Simulation summary

| crystal | space group | theory | result |
|---|---|---|---|
| scheelite-type yttrium orthovanadate | I4<sub>1</sub>/a | DFT (r2SCAN) | EFG tensor eigenvalue V<sub>zz</sub> for Y -3.49 ×10²¹ V/m²; η of the EFG at Y 0.00; EFG tensor eigenvalue V<sub>zz</sub> for V 5.04 ×10²¹ V/m²; η of the EFG at V 0.00; absolute value of eQV_zz/h at the vanadium nucleus 6.34 MHz; V NQR frequency ν<sub>NQR</sub> (highest line) 1.36 MHz |
| C18H20CuN6O14 | P-1 | r²SCAN+rVV10 | calculated E<sub>g</sub> 1.75 eV |
| Mo<sub>6</sub>SbS<sub>8</sub> | R-3 | DFT (r2SCAN) | C<sub>11</sub> 108 GPa; C<sub>12</sub> 56.4 GPa; C<sub>13</sub> 59.7 GPa; C<sub>33</sub> 237 GPa; C<sub>44</sub> 40.9 GPa; C<sub>14</sub> 17.1 GPa |
| C<sub>26</sub>H<sub>42</sub>N<sub>4</sub> | P-1 | r²SCAN+rVV10 shifted to the HSE06 gap | threshold energy for direct absorption of 1 per micrometer 4.00 eV; calculated absorption onset relative to the band gap 0.07 eV; threshold energy for direct absorption of 10 per micrometer 4.04 eV; α at 589 nm (direct transitions only) 0.00 per μm; ideal PCE at 0.5 μm absorber thickness (direct transitions only) 0.0 % |
| weberite-type TaLa<sub>3</sub>O<sub>7</sub> | - | DFT (r2SCAN) | electron effective mass along [001] 0.74 m_0; m<sub>e</sub>*[100] 8.9 m_0; electron effective mass along [010] 11 m_0 |
| Mg6NiPd5 | Cmmm | DFT (r2SCAN) | C<sub>44</sub> 68.2 GPa; C<sub>55</sub> 68.6 GPa; C<sub>66</sub> 32.4 GPa |
| Au<sub>3</sub>Ag<sub>2</sub>Sr | Cmcm | DFT (r2SCAN) | Re ε<sub>r</sub> at 633 nm wavelength -11; ε<sub>2</sub> at 633 nm 16 |
| Ra4TeI5 | Immm | r²SCAN+rVV10 | perceptual lightness L* 34; redness (a*) -2; yellowness (b*) -7; C* (CIELAB color) 8 |
| LaLi<sub>3</sub>As<sub>2</sub> | P-3m1 | DFT (r2SCAN) | band gap pressure coefficient -32.1 meV/GPa; calculated hydrostatic deformation potential of the gap (dE_g/dlnV) 1.72 eV; calculated derivative of the smallest direct gap with respect to ln V 1.77 eV; bulk modulus 53.7 GPa |
| Ba2PdPt3Zn4 | P-4m2 | DFT (r2SCAN) | formation energy -0.69 eV/atom |
| Cu<sub>4</sub>Y<sub>4</sub>K<sub>2</sub>Se<sub>9</sub> | C2/m | DFT (r2SCAN) | electron effective mass m<sub>n</sub>* (density of states) 1.2 m_0; conduction-band effective DOS at room temperature 3.2e+19 cm⁻³; energy difference between the first and second conduction bands 0.54 eV; hole effective mass m<sub>p</sub>* 0.79 m_0; m*<sub>DOS</sub>,h 1.0 m_0; N<sub>V</sub> (300 K) 2.6e+19 cm⁻³ |
| Au<sub>2</sub>CuMg | P4/mmm | DFT (r2SCAN) | calculated SOC-corrected band gap 0.00 eV |
| AuGe<sub>13</sub>Si<sub>17</sub>P | P1 | DFT (r2SCAN) | DOS at the Fermi level (SOC included) 0.10 per eV per atom |
| ordered Cs<sub>1.5</sub>Na<sub>0.5</sub>ThTe<sub>3</sub> | C2/m | r²SCAN+rVV10 | formation energy -1.42 eV/atom |
| SnCdCs<sub>2</sub>Cl<sub>6</sub> | Fm-3m | r²SCAN+rVV10 shifted to the HSE06 gap | threshold energy for direct absorption of 10 per micrometer 3.41 eV; α at 589 nm (direct transitions only) 0.00 per μm; ideal PCE at 0.5 μm absorber thickness (direct transitions only) 1.2 % |
| CrGeON | P4/mmm | DFT (r2SCAN) | perceptual lightness L* 76; redness (a*) 16; yellowness (b*) 20; C* (CIELAB color) 25 |